Calculated properties

the gas-phase dissociation BCl(OEt) → B(OEt) + Cl by B2GP-PLYP-D3(BJ)//ωB97X-D3(BJ) (remark: not checked against measurements) => bond dissociation energy D_0 3.18 eV